First-principles data

At the DFT-r2SCAN level, AlAuTi (space group F$\bar{4}$3m, #216) shows a bulk over shear modulus of 2.13, a longitudinal sound speed of 5.13 km/s, a transverse sound speed of 2.76 km/s, a mean sound speed of 3.08 km/s, a Debye temperature of 346 K and a minimum lattice thermal conductivity of 0.84 W/(m K).